r²SCAN gives skutterudite CoAs3 (space group Im-3) a calculated smallest direct band-gap energy E_g,dir of 0.18 eV. As measured, CoAs3 (Im-3) has a band gap of 0.18 eV (skutterudite, polycrystal, hot-pressed, thermal gap from resistivity).
HSE06 gives BaCu(SO4)2 (space group P-1) a calculated smallest direct band-gap energy E_g,dir of 4.12 eV.
HSE06 gives BaPbTc2O8 (space group C2/m) a calculated smallest direct band-gap energy E_g,dir of 1.19 eV.
HSE06 predicts that KEu2MoO6 (space group C2/m) has a calculated smallest direct band-gap energy E_g,dir of 0.09 eV.
HSE06 predicts that LiGeSbF6 (space group P3) has a calculated smallest direct band-gap energy E_g,dir of 5.51 eV, a calculated electronic band gap E_g with SOC included of 5.19 eV and a calculated lowest direct bandgap including spin-orbit interaction of 5.35 eV.
HSE06 gives In2NpI4Br2 (space group C2/m) a calculated smallest direct band-gap energy E_g,dir of 1.82 eV.
HSE06 gives BaBe2(PO4)2 (space group P-3m1) a calculated smallest direct band-gap energy E_g,dir of 6.85 eV and a calculated electronic band gap E_g with SOC included of 6.85 eV.
r2SCAN+rVV10 predicts that Tl3Bi2SbTe6 (space group C2/m) has a calculated smallest direct band-gap energy E_g,dir of 0.40 eV and a calculated electronic band gap E_g with SOC included of 0.11 eV.